Formula	Space group	Case	Functional	Remark	Result
tetragonal NTi2	P4_2/mnm, #136	vacancy-assisted Co migration, on Ti's site, paired with a vacancy of Ti, rich limits set by the pure elements or spontaneous vacancies, ignoring other compounds	RPBE on r²SCAN geometries	the same calculation in r2SCAN missed its lab check; diffusion in real samples may be far faster	activation energy of diffusion with equilibrium vacancies (Ti-rich) 5.17 eV; activation energy of diffusion with equilibrium vacancies (N-rich) 3.40 eV
orthorhombic Si2Ti	Fddd, #70	migration of the Si vacancy, self-diffusion, axes a < b < c, rich limits set by the pure elements or spontaneous vacancies, ignoring other compounds	PBEsol on r²SCAN geometries	the same calculation in r2SCAN missed its lab check; diffusion in real samples may be far faster	activation energy of diffusion with equilibrium vacancies (Ti-rich) 2.43 eV; activation energy of diffusion with equilibrium vacancies (Si-rich) 3.43 eV